First-principles data

Formula	Symmetry	System	Functional	Remark	Result
low-density a-InGaZnO4 model with ρ = 5.24 g·cm⁻³	-	O atom (of a hydroxyl; neighbours In at 2.13 Å (which has 5 O), In at 2.19 Å (6 O); H at 0.987 Å; 0.99 Å from the defect) at interstitial H (charge +1; as a hydroxyl; nearest metals In at 2.6 Å, In at 2.6 Å, In at 2.9 Å, Ga at 3.1 Å and In at 3.1 Å)	LAK ΔSCF on r2SCAN geometries	a learned potential made the glass; without the cell's charged background, about 0.2 eV higher per unit of positive charge	O 1s binding energy relative to the average for oxygen in the defect-free film 1.11 eV
hafnon (HfSiO4)	-	H_i–H_i center, charge 0, atom: O with 1 Si at 1.63 Å and 2 Hf at 2.14 to 2.24 Å, 2.2 Å from the defect	r2SCAN ΔSCF	such values missed their lab check	change in oxygen 1s binding energy from its perfect-crystal value 0.14 eV; initial-state component of the oxygen 1s XPS chemical shift, referenced to the defect-free host 0.18 eV; final-state term of the O 1s CLS (referenced to the defect-free bulk) -0.04 eV
SiO2 on (001) silicon (model 2)	-	O atom (bonded to 2 Si at 1.61 to 1.62 Å with an angle of 144°; 2.0 Å into the amorphous SiO2 from the interface) in a stack	r2SCAN ΔSCF on HSE06 geometries	atoms' shifts narrowly missed their lab check; one small model of the interface	O 1s chemical shift from the average binding energy in the bulk-like region of the amorphous SiO2 -0.01 eV
SiO2 on Si0.5Ge0.5(001) strained to Si	-	O atom (bonded to 2 Si at 1.61 to 1.67 Å with an angle of 134°; 3.0 Å from the defect's centre; 1.4 Å into the amorphous SiO2 from the interface) at a Si dangling bond (backed by two Si and one Ge, a centre of the Pb family) with B in place of the Si (charge -1; spin moment 1 μB; 1.1 Å into the Si0.5Ge0.5 from the interface) in a stack	r2SCAN ΔSCF on HSE06 geometries	atoms' shifts narrowly missed their lab check; one small model of the interface; the alloy is an ordered stand-in; the mean of any spin-split line	ΔBE (O 1s, same atom, with defect minus without) -0.56 eV
α-quartz SiO2	P3221	C on Si's site next to a vacancy of Si, charge 0, atom: O with 2 O at 1.42 to 1.49 Å, part of the defect	HSE06 ΔSCF on r2SCAN geometries	such values missed their lab check	change in oxygen 1s binding energy from its perfect-crystal value 2.90 eV
amorphous In-Ga-Zn oxide (In:Ga:Zn = 10:1:1)	-	O atom (neighbours Zn at 1.98 Å (which has 5 O), In at 2.19 Å (5 O), In at 2.24 Å (6 O), In at 2.37 Å (6 O); 2.38 Å from the defect) at an O vacancy (charge +2; the missing O was bonded to 2 In and 1 Zn; nearest metals In at 2.1 Å, Zn at 2.2 Å, In at 2.6 Å, In at 3.3 Å and In at 3.4 Å)	HSE06 ΔSCF on r2SCAN geometries	not checked against measurements; a learned potential made the glass; without the cell's charged background, about 0.2 eV higher per unit of positive charge	O 1s binding energy relative to the average for oxygen in the defect-free film -0.30 eV
amorphous mixed oxide of indium, gallium and zinc in the atomic proportions 3:1:1	-	O atom (of a hydroxyl; neighbours Zn at 1.97 Å (which has 4 O), In at 2.20 Å (6 O); H at 0.988 Å; 0.99 Å from the defect) at interstitial H (charge +1; as a hydroxyl; nearest metals Zn at 2.4 Å, In at 2.6 Å, Ga at 2.7 Å, In at 3.1 Å and In at 3.1 Å)	r2SCAN ΔSCF	a learned potential made the glass; without the cell's charged background, about 0.2 eV higher per unit of positive charge	O 1s binding energy relative to the average for oxygen in the defect-free film 0.62 eV
tetragonal SrTiO3	I4/mcm	La on Sr's site, charge +1, atom: O with 2 Ti at 1.96 to 1.99 Å, 1 La at 2.58 Å and 3 Sr at 2.73 to 2.97 Å, 2.6 Å from the defect	PBEsol ΔSCF on r2SCAN geometries	such values missed their lab check	O 1s binding energy shift with respect to the corresponding site in the pristine bulk 0.04 eV; O 1s XPS chemical shift vs. the mean of all oxygen sites in the defect-free crystal 0.04 eV